1. polar Pca2₁ phase of Hf₀.₇₅Zr₀.₂₅O₂ with 6.25 cat.% Sc and compensating vacancies on 1.56% of O sites, fully relaxed, single Hf₂₃Zr₇Sc₂O₆₃ SQS: r2SCAN+rVV10 (remark: not checked against measurements) bulk modulus K (VRH) 222 GPa, isotropic aggregate shear modulus, (GV + GR)/2 111 GPa
2. a 4-atom Al cluster on bare Ge(100), with buckled dimers (p(2×2)), unreacted with the surface: r2SCAN+rVV10 (remark: this method missed its lab check; an atom lies within the surface) energy of the heaped or upright form less the flat-lying form 1.19 eV
3. gas-phase reaction cyclo[C(CH3)CH2CH2CH2CH2CH] → cyclo[C(CH3)CHCH2CH2CH2CH] + H: r2SCAN+rVV10//PBE0-D3(BJ) (remark: not checked against measurements) enthalpy of reaction at 298 K 329.0 kJ/mol
4. amorphous In-Ga-Zn oxide (In:Ga:Zn = 1:1:4), H atom (neighbours Zn at 1.63 Å (which has 3 O), Ga at 1.85 Å (4 O); nearest O at 2.50 and 2.60 Å) at an O vacancy holding one H (charge -1; as H on metal; the missing O was bonded to 1 In, 1 Ga and 2 Zn; nearest metals Zn at 1.6 Å, In at 1.6 Å, Zn at 2.1 Å, Zn at 2.4 Å and Ga at 2.9 Å): HSE06 on r2SCAN geometries (remark: such values missed their lab check, which had only other elements; a learned potential made the glass; it may ionize in a larger cell; metals trap two of the electrons, and in HSE06 such forms are almost never as stable as charge +1) C_Q (e²qQ/h) of ²H 0.051 MHz, quadrupolar asymmetry parameter ηQ 0.68
5. gas-phase dissociative ionization e⁻ + MoMe(CO)3 → Mo(CO)3 + CH3⁺ + 2 e⁻: PBE0-D3(BJ)//ωB97X-D3(BJ) (remark: not checked against measurements) 0 K thermochemical limit for the reaction 11.66 eV
6. monoclinic gallia, Ag_Ga defect, Ga site with 6 O ligands, mean bond length 2.00 Å, net spin moment 2 μB when the charge is 0 and 1 μB when it is -1: r2SCAN (remark: such values missed their lab check) lattice relaxation energy in charge state 0, starting from the relaxed structure of charge state -1 0.88 eV, dimensionless Huang–Rhys coupling constant S for the defect relaxing in charge state 0 from its charge -1 geometry 19, effective phonon energy ħΩ in charge state 0, along the 0/-1 configuration coordinate 38 meV, lattice relaxation energy in charge state -1, starting from the relaxed structure of charge state 0 0.92 eV, dimensionless Huang–Rhys coupling constant S for the defect relaxing in charge state -1 from its charge 0 geometry 22, effective phonon energy ħΩ in charge state -1, along the 0/-1 configuration coordinate 35 meV
7. gas-phase dissociative ionization e⁻ + SiEt2Cl → SiEtCl⁺ + C2H5 + 2 e⁻: PBE0-D3(BJ)//ωB97X-D3(BJ) (remark: not checked against measurements) 0 K thermochemical limit for the reaction 10.54 eV
8. zinc blende AlN with Mg on 16.7% of the cation sites and V on 8.33% of the cation sites, stress-free, one quasi-random Al36Mg8V4N48 cell: HSE06 on r2SCAN+rVV10 geometries (remark: this method missed its lab check; a structure has almost no gap, so the k-mesh may be too coarse) theoretical band-gap energy (counting any defect levels) 0.9 eV
9. wurtzite gallium(III) nitride, aluminum interstitial migration, path: the lowest for long-range travel within one plane, charge +3: HSE06 (remark: not checked against measurements) lowest principal value of the elastic dipole difference, saddle point minus orientation-averaged ground state (positive = expansive) 2.8 eV, ΔP2 (ΔP1 ≤ ΔP2 ≤ ΔP3), principal values of the saddle-point elastic dipole minus the orientation-averaged ground-state dipole, positive = expansive 6.7 eV, largest eigenvalue of ΔPij = Pij(saddle) − ⟨Pij(ground state)⟩ averaged over orientations (positive for lattice expansion) 15.5 eV
10. Ir(111) with a quarter monolayer of O adsorbed at fcc hollows in a (2×2) pattern, surface Ir atom (bonded to 9 Ir, and to C and Al of the adsorbate; 1.1 Å below the adsorbate-free surface's top heavy atom) beside reacted AlMe2Cl (split into CH3AlCl (on Ir and O) and CH3 (on O)), at a coverage of 0.98/nm²: PBEsol ΔSCF on r2SCAN+rVV10 geometries (remark: its lab check passed, but had no case like this; other products may be lower) Ir 4f7/2 core-electron binding energy (CEBE) from EF on a scale anchored to one measured line 60.45 eV, Ir 4f7/2 chemical shift referenced to the substrate's own Ir 4f7/2 line -0.36 eV
11. amorphous Si4O5N2, reaction Si-O + H2O → Si-OH + H-O of one molecule with one Si-O bond, at one 1.64 Å bond picked for a low transition state, with the attacked Si bonded to 3 O and 1 N, and the leaving O to 2 Si at an angle of 94° to the bond: PBE0-D3(BJ) on r2SCAN+rVV10 geometries (remark: a learned potential made the glass) theoretical band gap at Γ of the host cell before the molecule is added 5.80 eV, theoretical Γ-point band gap of the supercell in the pre-reaction complex 5.83 eV, theoretical electronic gap of the cell at k = 0 in the transition state (TS) 5.89 eV, theoretical Eg(Γ) of the product cell 5.74 eV
12. free-standing (001) slab of antipolar orthorhombic (Pbca) ZrO₂ with 8 cation layers, indexed with a = 10.1 Å, b = 5.3 Å, c = 5.1 Å, no adsorbates: r2SCAN+rVV10 (remark: not checked against measurements) average nearest-neighbour bond length in cation plane 1 counted inwards from the surface (mean of upper and lower faces) 2.065 angstrom, average nearest-neighbour bond length in cation plane 2 counted inwards from the surface (mean of upper and lower faces) 2.149 angstrom, average nearest-neighbour bond length in cation plane 3 counted inwards from the surface (mean of upper and lower faces) 2.151 angstrom, average nearest-neighbour bond length in cation plane 4 counted inwards from the surface (mean of upper and lower faces) 2.150 angstrom
13. InGaZnO₄ (amorphous), Ga atom (bonded to 4 O; 3.19 Å from the defect) at interstitial H (charge -1; as H on metal; nearest metals Zn at 1.7 Å, Ga at 1.7 Å, Zn at 2.7 Å, Ga at 3.2 Å and Ga at 3.2 Å): LAK on r2SCAN geometries (remark: such values missed their lab check; a learned potential made the glass; usually not the lowest form at this charge; the sign means little, as η is near 1) nuclear quadrupole coupling constant C_Q of ⁷¹Ga 10.4 MHz
14. isolated neutral Sr–Y diatomic system, lowest unrestricted SCF solution located: scalar-relativistic r2SCAN total spin squared ⟨S²⟩ at an interatomic distance of 0.3 Å 3.76, total spin squared ⟨S²⟩ at an interatomic distance of 0.35 Å 0.76, total spin squared ⟨S²⟩ at an interatomic distance of 0.4 Å 0.76, total spin squared ⟨S²⟩ at an interatomic distance of 0.45 Å 0.75, total spin squared ⟨S²⟩ at an interatomic distance of 0.5 Å 3.75, total spin squared ⟨S²⟩ at an interatomic distance of 0.6 Å 3.75
15. Ti₂Be₁₇ [#166], r2SCAN-relaxed structure: HSE06 + Boltzmann transport with a constant mean free path (remark: not checked against measurements) transverse ordinary magnetoresistance Δρ/ρ0 (three-axis mean, B × mean free path = 100 T·nm) 2.9 %, transverse ordinary magnetoresistance Δρ/ρ0 (three-axis mean, B × mean free path = 1000 T·nm) 57 %, relative resistivity change from orbital motion in a longitudinal magnetic field, averaged over three axes at Bℓ = 100 T nm 1.5 %, relative resistivity change from orbital motion in a longitudinal magnetic field, averaged over three axes at Bℓ = 1000 T nm 27 %
16. otherwise pristine GaAs(001)-(2×4)β2, reaction AsH2* + H* → AsH* + H2(g) (elimination from an adsorbed fragment; the group's H leaves with the other site's H) at a threefold atom at the trench's edge and the dimer atom that it bears (Ga-AsH2 and As-H), 2.55 nm² supercell: HSE06-D3(BJ)//r2SCAN+rVV10 (remark: not checked against measurements) E_act 2.02 eV
17. gas-phase dissociation OsCp⁺ → Os + Cp⁺: ωB97M-V//ωB97X-D3(BJ) (remark: not checked against measurements; unsure, as CCSD(T) disagrees) dissociation energy at 0 K 5.34 eV
18. amorphous In-Ga-Zn oxide (In:Ga:Zn = 1:3:6), H atom (of a hydroxyl; nearest O at 0.994 and 1.78 Å; its O has Zn at 1.94 Å (which has 3 O), Zn at 2.01 Å (4 O), Zn at 2.15 Å (4 O)) at interstitial H (charge +1; as a hydroxyl; nearest metals Zn at 2.4 Å, Zn at 2.5 Å, Zn at 2.5 Å, Zn at 2.6 Å and Ga at 2.8 Å): LAK on r2SCAN geometries (remark: such values missed their lab check, which had only other elements; a learned potential made the glass) C_Q (e²qQ/h) of ²H 0.209 MHz, quadrupolar asymmetry parameter ηQ 0.04
19. amorphous Si3N4 with 4.3 NH2 and 4.3 NH per nm², O atom (in CH3O3S; bonded to S; one of 2 alike) of reacted MeSO3H (split into CH3O3S (on Si) and H (on N)), coverage 0.86 per nm²: HSE06 ΔSCF on r2SCAN+rVV10 geometries (remark: not checked against measurements; one small patch, and a learned potential made the glass; the surface is metastable, as it has a lower form; other products may be lower) O 1s core-level shift vs. S-bonded O in gaseous MeSO3H -1.81 eV
20. Si [Fd-3m], under a constant hydrostatic pressure of 4 GPa, in shear on (111) along [11-2], other stresses relaxed, stress and strain counted from the hydrostatic state: r2SCAN volume strain εV under 42% applied shear strain -7.1 %
21. amorphous HfO2 with 6.7 OH per nm², reaction O-H* + HfCp(NMe2)3 → O-Hf(C5H5)(NMe2)2* + HNMe2 (HfCp(NMe2)3 = (cyclopentadienyl)tris(dimethylamido)hafnium) at a full inhibitor layer of butylamine (bound by BuNH2 + OH* → C4H10N* + H2O; 4.2 per nm²), 1.19 nm² cell, gas at 10 Pa: transition-state theory on optB88-vdW//r2SCAN+rVV10 (remark: not checked against measurements; a higher saddle may lie on the way; a spectator ligand has slipped on or left its metal; a surface atom is drawn up, over an unknown barrier; from a constrained structure, not a true saddle; one patch of a glass that a learned potential made; the separated products may be too high; the true top may be higher; with estimated vibrations) log10 of the net rate per site in s⁻¹ at 150 °C, for this reaction in the absence of competing ones -31.6, log10 of the net rate per site in s⁻¹ at 250 °C, for this reaction in the absence of competing ones -26.9, log10 of the net rate per site in s⁻¹ at 350 °C, for this reaction in the absence of competing ones -23.8
22. the gas-phase dissociation InClI2 → InI2 + Cl: ωB97M-V//ωB97X-D3(BJ) (remark: not checked against measurements) BDE at 0 K 3.64 eV
23. a shorted capacitor of wurtzite GaN (0001) between Re(0001) electrodes, 8 cation planes thick, hcp Re strained to fit the film, abrupt single-domain model: HSE06 band edges on the r2SCAN+rVV10 line-up (remark: this method missed its lab check; in GaN, electron barriers came out too high and hole barriers too low) EC − EF at the interface that the polarisation points away from 0.69 eV, n-type SBH (polarization into the interface) 1.61 eV, p-type Schottky barrier with polarisation pointing away from the interface 2.54 eV, EF − EV at the interface that the polarisation points towards 1.63 eV
24. 4H-SiC(0001), with one H on each top Si atom, after adsorbing 6.1 O per nm², reaction O(g) → O(surface), 0.98 nm² supercell: r2SCAN+rVV10 (remark: this method missed its lab check on metals; a rebuilt layer, which a real surface needn't reach; on the hexagonally stacked one of this polytype's two terraces; this coverage is unstable against its neighbours, or a lower structure was missed) average reaction energy from zero to this coverage -6.69 eV
25. dissociative electron ionisation of an isolated AsOI molecule giving neutral AsO, I⁺ and 2 outgoing electrons: B2GP-PLYP-D3(BJ)//ωB97X-D3(BJ) (remark: not checked against measurements) 0 K thermochemical limit for the reaction 12.43 eV
26. a-SiO₂ (4.1 Si-CH₃/nm²), F atom (bonded to Si of the surface) of reacted XeF2 (split into Xe (with no bond to the surface), CH3F (with CH3 from the slab, with no bond to the surface) and F (on Si)), at a coverage of 0.69/nm²: r2SCAN on r2SCAN+rVV10 geometries (remark: one small patch, and a learned potential made the glass; other products may be lower) ground-state Bader charge of F -0.85 e, Bader charge of F with the core hole (hole charge included) -0.02 e, number of electrons gained by the adsorbate on core-hole formation from Bader analysis, which overestimates the charge transfer 0.17
27. single Mo adatom on one layer of pseudomorphic Ir on Ru(0001): RPBE (remark: not checked against measurements; the added element's arrangement is assumed) lowest hopping diffusion barrier 0.591 eV
28. reaction Mo(acac)* → Mo(CH3C(O)CHC(CH2)O)* + H* on Mo(111), acac: acetylacetonate: rev-vdW-DF2 length of the breaking C-H bond in the transition state 1.51 angstrom, magnitude of the imaginary frequency at the transition state in the rigid-slab approximation 817 cm⁻¹, net Bader charge of the adsorbate at the transition state -1.23 e, zero-point vibrational energy correction to the forward reaction barrier -0.15 eV
29. 1T-PtSe₂-monolayer-supported Ir4 cluster, adsorption only, no surface reaction: rev-vdW-DF2 (remark: the same calculation in r2SCAN+rVV10 missed its lab check; a much lower form may have been missed; rests on an intact structure that is metastable against reacting with the surface) energy of the heaped or upright form less the flat-lying form -0.91 eV
30. pristine RuAl (110) facet, Ti atom (bonded to 4 O, and to Ru of the surface) of intact adsorbed Ti(OMe)4, at a coverage of 1.00/nm²: PBEsol ΔSCF on r2SCAN+rVV10 geometries (remark: not checked against measurements; less sure for a transition metal in a compound) core-level Ti 2p3/2 binding-energy shift (relative to Ti bonded to 4 O in gaseous Ti(OMe)4, after adding the adsorbate-free surface's work function) -2.44 eV
31. N on S's site in free-standing monolayer MoS2 (2H) under 2% biaxial tension: dielectric-dependent range-separated hybrid r2SCAN (remark: such values missed their lab check) (1+/0) donor level above the valence band 0.22 eV, (1+/0) donor level below the conduction band 2.02 eV, Fermi-level position of the +1/0 charge-state transition, with the vacuum level as zero -6.29 eV, (0/1-) acceptor level above the valence band 1.24 eV, (0/1-) acceptor level below the conduction band 1.00 eV, Fermi-level position of the 0/-1 charge-state transition, with the vacuum level as zero -5.26 eV
32. theta-aluminium oxide, (Hᵢ–Hᵢ) defect complex, charge 0, Cs symmetry, local vibrational mode: the 2nd highest of 5, mainly a rattling of the whole H2 molecule: PBEsol at r2SCAN's lattice ω_harm 1264 cm⁻¹